monoclinic Ta2Se3S2 (space group C2/m) | SCAN (remark: doubtful: it includes the strain energy of another functional's geometry) | excess enthalpy over a mechanical mixture of C2/m Ta2S5 and C2/m Ta2Se5: -15.29 meV per atom